Formula & Space group & Case & Method & Remark & Result \\
\hline
β-silicon nitride & - & nearest-neighbor O_N–O_i pair, minimum-energy configuration at every charge state & HSE06 hybrid DFT & the supercell may bias an open shell's anisotropy; not checked against measurements & transition level above the valence band top at a hydrostatic volume change of -1.5% (0/-1) 1.228 eV; transition level above the valence band top at a hydrostatic volume change of +1.5% (0/-1) 1.280 eV; transition level above the valence band top at -2% biaxial strain in the (001) plane (0/-1) 1.133 eV; transition level above the valence band top at -1% strain under uniaxial stress along [100] in the most favourable orientation (0/-1) 1.157 eV; transition level above the valence band top at +1% strain under uniaxial stress along [100] in the most favourable orientation (0/-1) 1.178 eV \\
zinc-blende boron nitride & - & nearest-neighbor V_B–H_i pair, minimum-energy configuration at every charge state & HSE06 hybrid DFT & not checked against measurements & transition level above the valence band top at a hydrostatic volume change of -1.5% (-1/-2) 2.573 eV; transition level above the valence band top at a hydrostatic volume change of +1.5% (-1/-2) 2.528 eV; transition level above the valence band top at +2% biaxial strain in the (001) plane in the most favourable orientation (-1/-2) 2.384 eV; transition level above the valence band top at -1% strain under uniaxial stress along [110] in the most favourable orientation (-1/-2) 2.516 eV; transition level above the valence band top at +1% strain under uniaxial stress along [110] in the most favourable orientation (-1/-2) 2.512 eV \\
ferroelectric orthorhombic hafnium oxide & - & nearest-neighbor C_O–Si_Hf pair, minimum-energy configuration at every charge state & HSE06 hybrid DFT & the supercell may bias an open shell's anisotropy; its two charges lie on unlike sites or axes; not checked against measurements & transition level above the valence band top at a hydrostatic volume change of -1.5% (+2/+1) 3.189 eV; transition level above the valence band top at a hydrostatic volume change of +1.5% (+2/+1) 3.272 eV; transition level above the valence band top at -2% biaxial strain in the (001) plane (+2/+1) 3.190 eV; transition level above the valence band top at +2% biaxial strain in the (001) plane (+2/+1) 3.361 eV; transition level above the valence band top at -1% strain under uniaxial stress along [100] (+2/+1) 3.030 eV; transition level above the valence band top at +1% strain under uniaxial stress along [100] (+2/+1) 3.413 eV \\
bixbyite indium oxide & - & Hg_In, minimum-energy configuration at every charge state & HSE06 hybrid DFT & the supercell may bias an open shell's anisotropy; not checked against measurements & transition level above the valence band top at a hydrostatic volume change of -1.5% (+1/0) 0.903 eV; transition level above the valence band top at a hydrostatic volume change of +1.5% (+1/0) 0.880 eV; transition level above the valence band top at -2% biaxial strain in the (001) plane in the most favourable orientation (+1/0) 0.872 eV; transition level above the valence band top at +2% biaxial strain in the (001) plane in the most favourable orientation (+1/0) 0.865 eV; transition level above the valence band top at -1% strain under uniaxial stress along [110] in the most favourable orientation (+1/0) 0.931 eV; transition level above the valence band top at +1% strain under uniaxial stress along [110] in the most favourable orientation (+1/0) 0.928 eV \\
MgO & Fm-3m & interstitial O, in its lowest form at each charge & HSE06 hybrid DFT & the supercell may bias an open shell's anisotropy; not checked against measurements & transition level above the valence band top at a hydrostatic volume change of -1.5% (+1/0) 0.576 eV; transition level above the valence band top at a hydrostatic volume change of +1.5% (+1/0) 0.565 eV; transition level above the valence band top at -2% biaxial strain in the (001) plane in the most favourable orientation (+1/0) 0.546 eV; transition level above the valence band top at +2% biaxial strain in the (001) plane in the most favourable orientation (+1/0) 0.581 eV; transition level above the valence band top at -1% strain under uniaxial stress along [110] in the most favourable orientation (+1/0) 0.534 eV; transition level above the valence band top at +1% strain under uniaxial stress along [110] in the most favourable orientation (+1/0) 0.514 eV \\
beta-gallium oxide & C2/m, No. 12 & nearest-neighbor Ti_Ga–O_i pair, minimum-energy configuration at every charge state & HSE06 hybrid DFT & not checked against measurements & transition level above the valence band top at a hydrostatic volume change of -1.5% (+1/-1) 2.474 eV; transition level above the valence band top at a hydrostatic volume change of +1.5% (+1/-1) 2.402 eV; transition level above the valence band top at -1% strain under uniaxial stress along [100] (+1/-1) 2.447 eV; transition level above the valence band top at +1% strain under uniaxial stress along [100] (+1/-1) 2.428 eV \\
4H-SiC & P63mc & interstitial O, in its lowest form at each charge & HSE06 hybrid DFT & not checked against measurements & transition level above the valence band top at a hydrostatic volume change of -1.5% (0/-2) 2.492 eV; transition level above the valence band top at a hydrostatic volume change of +1.5% (0/-2) 2.486 eV; transition level above the valence band top at -2% biaxial strain in the (001) plane (0/-2) 2.610 eV; transition level above the valence band top at +2% biaxial strain in the (001) plane (0/-2) 2.204 eV; transition level above the valence band top at -1% strain under uniaxial stress along [100] in the most favourable orientation (0/-2) 2.476 eV; transition level above the valence band top at +1% strain under uniaxial stress along [100] in the most favourable orientation (0/-2) 2.422 eV \\
monoclinic HZO & Pc, No. 7 & nearest-neighbor F_O–H_i pair, ordered alloy, lowest-energy configuration for each charge state & HSE06 hybrid DFT & the pair may not be bound; not checked against measurements & transition level above the valence band top at a hydrostatic volume change of -1.5% (+2/0) 3.816 eV; transition level above the valence band top at a hydrostatic volume change of +1.5% (+2/0) 3.827 eV; transition level above the valence band top at +2% biaxial strain in the (001) plane (+2/0) 3.868 eV; transition level above the valence band top at -1% strain under uniaxial stress along [100] (+2/0) 3.780 eV; transition level above the valence band top at +1% strain under uniaxial stress along [100] (+2/0) 3.854 eV \\
hexagonal La2O3 & P-3m1 & interstitial H next to interstitial H, in its lowest form at each charge & HSE06 hybrid DFT & not checked against measurements & transition level above the valence band top at a hydrostatic volume change of -1.5% (+2/0) 3.075 eV; transition level above the valence band top at a hydrostatic volume change of +1.5% (+2/0) 3.246 eV; transition level above the valence band top at -2% biaxial strain in the (001) plane (+2/0) 3.089 eV; transition level above the valence band top at +2% biaxial strain in the (001) plane (+2/0) 3.138 eV; transition level above the valence band top at -1% strain under uniaxial stress along [100] in the most favourable orientation (+2/0) 3.127 eV; transition level above the valence band top at +1% strain under uniaxial stress along [100] in the most favourable orientation (+2/0) 3.146 eV \\
monoclinic zirconia & - & nearest-neighbor F_O–V_O pair, minimum-energy configuration at every charge state & HSE06 hybrid DFT & the supercell may bias an open shell's anisotropy; its two charges lie on unlike sites or axes; not checked against measurements & transition level above the valence band top at a hydrostatic volume change of -1.5% (+1/0) 4.750 eV; transition level above the valence band top at a hydrostatic volume change of +1.5% (+1/0) 4.733 eV; transition level above the valence band top at -2% biaxial strain in the (001) plane (+1/0) 4.880 eV; transition level above the valence band top at +2% biaxial strain in the (001) plane (+1/0) 4.652 eV; transition level above the valence band top at -1% strain under uniaxial stress along [100] (+1/0) 4.759 eV; transition level above the valence band top at +1% strain under uniaxial stress along [100] (+1/0) 4.705 eV \\
cuprite cuprous oxide & - & nearest-neighbor Cl_O–H_i pair, minimum-energy configuration at every charge state & HSE06 hybrid DFT & the supercell may bias an open shell's anisotropy; not checked against measurements & transition level above the valence band top at a hydrostatic volume change of -1.5% (+1/0) 0.402 eV; transition level above the valence band top at a hydrostatic volume change of +1.5% (+1/0) 0.407 eV; transition level above the valence band top at -2% biaxial strain in the (001) plane in the most favourable orientation (+1/0) 0.368 eV; transition level above the valence band top at +2% biaxial strain in the (001) plane in the most favourable orientation (+1/0) 0.315 eV; transition level above the valence band top at -1% strain under uniaxial stress along [110] in the most favourable orientation (+1/0) 0.369 eV; transition level above the valence band top at +1% strain under uniaxial stress along [110] in the most favourable orientation (+1/0) 0.380 eV \\
quartz (silica) & P3221, No. 154 & Sb_Si, minimum-energy configuration at every charge state & HSE06 hybrid DFT & the supercell may bias an open shell's anisotropy; not checked against measurements & transition level above the valence band top at a hydrostatic volume change of -1.5% (+1/0) 3.608 eV; transition level above the valence band top at a hydrostatic volume change of +1.5% (+1/0) 3.517 eV; transition level above the valence band top at -2% biaxial strain in the (001) plane (+1/0) 3.634 eV; transition level above the valence band top at -1% strain under uniaxial stress along [100] in the most favourable orientation (+1/0) 3.588 eV; transition level above the valence band top at +1% strain under uniaxial stress along [100] in the most favourable orientation (+1/0) 3.538 eV \\
tetragonal hafnium silicate & I41/amd, No. 141 & Ti_Hf, minimum-energy configuration at every charge state & HSE06 hybrid DFT & the supercell may bias an open shell's anisotropy; not checked against measurements & transition level above the valence band top at a hydrostatic volume change of -1.5% (0/-1) 3.907 eV; transition level above the valence band top at a hydrostatic volume change of +1.5% (0/-1) 3.633 eV; transition level above the valence band top at -2% biaxial strain in the (001) plane (0/-1) 4.063 eV; transition level above the valence band top at +2% biaxial strain in the (001) plane (0/-1) 3.501 eV; transition level above the valence band top at -1% strain under uniaxial stress along [100] in the most favourable orientation (0/-1) 3.838 eV; transition level above the valence band top at +1% strain under uniaxial stress along [100] in the most favourable orientation (0/-1) 3.705 eV \\
monoclinic IGZO & P2/m, No. 10 & nearest-neighbor F_i–F_i pair, cation-ordered cell, minimum-energy defect configuration for every charge state & HSE06 hybrid DFT & not checked against measurements & transition level above the valence band top at a hydrostatic volume change of -1.5% (0/-2) 1.950 eV; transition level above the valence band top at a hydrostatic volume change of +1.5% (0/-2) 2.022 eV; transition level above the valence band top at -2% biaxial strain in the (001) plane (0/-2) 2.108 eV; transition level above the valence band top at +2% biaxial strain in the (001) plane (0/-2) 1.834 eV; transition level above the valence band top at -1% strain under uniaxial stress along [100] (0/-2) 2.014 eV; transition level above the valence band top at +1% strain under uniaxial stress along [100] (0/-2) 1.967 eV \\
zinc-blende SiGe & F-43m & P on Ge's site next to P on Si's site, an ordered alloy, in its lowest form at each charge & HSE06 hybrid DFT & not checked against measurements & transition level above the valence band top at a hydrostatic volume change of -1.5% (+1/0) 0.507 eV; transition level above the valence band top at a hydrostatic volume change of +1.5% (+1/0) 0.482 eV; transition level above the valence band top at -2% biaxial strain in the (001) plane in the most favourable orientation (+1/0) 0.397 eV; transition level above the valence band top at +2% biaxial strain in the (001) plane in the most favourable orientation (+1/0) 0.284 eV; transition level above the valence band top at -1% strain under uniaxial stress along [110] in the most favourable orientation (+1/0) 0.400 eV; transition level above the valence band top at +1% strain under uniaxial stress along [110] in the most favourable orientation (+1/0) 0.416 eV \\
zircon-type ZrSiO4 & - & nearest-neighbor H_i–H_i pair, minimum-energy configuration at every charge state & HSE06 hybrid DFT & the pair may not be bound; not checked against measurements & transition level above the valence band top at a hydrostatic volume change of -1.5% (0/-2) 5.656 eV; transition level above the valence band top at a hydrostatic volume change of +1.5% (0/-2) 5.583 eV; transition level above the valence band top at -2% biaxial strain in the (001) plane (0/-2) 5.589 eV; transition level above the valence band top at +2% biaxial strain in the (001) plane (0/-2) 5.609 eV; transition level above the valence band top at -1% strain under uniaxial stress along [100] in the most favourable orientation (0/-2) 5.604 eV; transition level above the valence band top at +1% strain under uniaxial stress along [100] in the most favourable orientation (0/-2) 5.611 eV \\